DFT results

We ran optB88-vdW on a neutral C interstitial in La8Ge5As (space group I-4) (28-atom cell) and found that its density of states within about 0.4 eV of the Fermi level is 0.620 states/eV per atom.

When Zn_{Mg} (5-fold site) in Mg5Si3 (space group I4/mcm, tetragonal) (site fraction 1/40) is calculated with HSE06 (remark: doubtful: the cell isn't fully relaxed), the density of states within about 0.4 eV of the Fermi level is 0.242 states/eV per atom.

We ran r2SCAN on Al_{Mg} (next to 3 In, 3 Ir, 4 Mg and 1 Ni) in Mg4IrNiIn2 (space group P-6m2, hexagonal) (dopant: Al, 6.25%) and found that its density of states within about 0.4 eV of the Fermi level is 0.432 states/eV per atom.

We ran HSE06 on a neutral Ge-on-Si antisite in Sn2GeSi (space group P63mc) (32-atom cell) and found that its density of states within about 0.4 eV of the Fermi level is 0.146 states/eV per atom.

We ran HSE12s on YCu4Ga6 (space group P-6m2, hexagonal) and found that its density of states within about 0.4 eV of the Fermi level is 0.284 states/eV per atom.

We ran HSE12 on TiNi2Si2 (space group I4/mmm, tetragonal) and found that its density of states within about 0.4 eV of the Fermi level is 0.429 states/eV per atom, its shear modulus (Hill average) is 60.46 GPa, its Young's modulus (Hill average) is 163.8 GPa, its elastic constant C11 is 212.3 GPa, its elastic constant C12 is 166.8 GPa and its elastic constant C13 is 160.8 GPa.

We ran PBEsol on Fe3Co2Ni2 (space group R3m, rhombohedral) and found that its density of states within about 0.4 eV of the Fermi level is 1.333 states/eV per atom, its spin polarisation near the Fermi level is -31.54 % and its largest spin moment on one atom is 2.397 μB.

When V_{Y}[0] (next to 12 Si) in Y2NiSi3 (space group P6/mmm, hexagonal) (24 atoms/cell) is calculated with HSE06, the density of states within about 0.4 eV of the Fermi level is 0.275 states/eV per atom.

We ran r2SCAN on Nb_{W}[0] in Nb2WMo3 (space group Cmmm, orthorhombic) (36 atoms/cell) and found that its density of states within about 0.4 eV of the Fermi level is 0.530 states/eV per atom.

When a neutral Zn vacancy (site 2 of 3) in Ca6Zn5Sn (space group Immm) (24-atom cell) is calculated with HISS, the density of states within about 0.4 eV of the Fermi level is 0.423 states/eV per atom.

When V_{Y}[0] in YZr2Ni9 (space group P4/mmm, tetragonal) (48 atoms/cell) is calculated with HLE17 (remark: doubtful), the density of states within about 0.4 eV of the Fermi level is 0.503 states/eV per atom.

We ran PBEsol on Ga_{Pt}[0] in PtNi2Ga (space group I-4m2, tetragonal) (32 atoms/cell) and found that its density of states within about 0.4 eV of the Fermi level is 0.989 states/eV per atom.

We ran PBEsol on Ni substituting for Ag (site 2 of 3) in Ag5Cu4 (space group C2/m) (1 in 20) and found that its density of states within about 0.4 eV of the Fermi level is 0.326 states/eV per atom.

When H_{i}[0] in Ti5CrC2N4 (space group P1, triclinic) (24 atoms/cell) is calculated with r2SCAN, the density of states within about 0.4 eV of the Fermi level is 0.327 states/eV per atom, the spin polarisation near the Fermi level is -6.31 %, the net spin moment of the cell is 4.299 μB and the largest spin moment on one atom is 2.098 μB.

We ran PBEsol+U on SmTlSe2 (space group R-3m, rhombohedral) and found that its density of states within about 0.4 eV of the Fermi level is 0.792 states/eV per atom, its spin polarisation near the Fermi level is 30.12 % and its largest spin moment on one atom is 5.744 μB.

When Fe_{Mn}[0] in MnFeGa2 (space group P4/mmm, tetragonal) (32 atoms/cell) is calculated with r2SCAN, the density of states within about 0.4 eV of the Fermi level is 0.478 states/eV per atom, the spin polarisation near the Fermi level is -17.78 %, the net spin moment of the cell is 45.37 μB and the largest spin moment on one atom is 3.414 μB.

We ran LDA on Cu5AlP (space group P4/mmm) and found that its density of states within about 0.4 eV of the Fermi level is 0.302 states/eV per atom.

We ran MGGAC on CaTi2O4 (space group Cmcm, orthorhombic) and found that its density of states within about 0.4 eV of the Fermi level is 0.408 states/eV per atom.

When Mn_{Ti} (site 1 of 2) in ZrTi2N3 (space group P-3m1, trigonal) (dopant: Mn, 25%) is calculated with PBEsol, the density of states within about 0.4 eV of the Fermi level is 0.495 states/eV per atom, the spin polarisation near the Fermi level is -22.78 %, the net spin moment of the cell is 1.345 μB and the largest spin moment on one atom is 1.347 μB.

When ScPb (space group Pnma, orthorhombic) is calculated with SCAN, the density of states within about 0.4 eV of the Fermi level is 0.629 states/eV per atom.

We ran r2SCAN on Mg2ScAu4Al (space group R-3m, rhombohedral) and found that its density of states within about 0.4 eV of the Fermi level is 0.355 states/eV per atom.

When Cd_{Al} in Y3CuAl3Si2 (space group P31m, trigonal) (site fraction 1/9) is calculated with r2SCAN+SOC, the density of states within about 0.4 eV of the Fermi level is 0.396 states/eV per atom.

We ran LDA on YCu3Ga2 (space group P6_3/mmc, hexagonal) and found that its density of states within about 0.4 eV of the Fermi level is 0.434 states/eV per atom.

We ran v2-sregTM on H_{i}[0] in CrAl (space group P4/nmm, tetragonal) (32 atoms/cell) and found that its density of states within about 0.4 eV of the Fermi level is 0.501 states/eV per atom.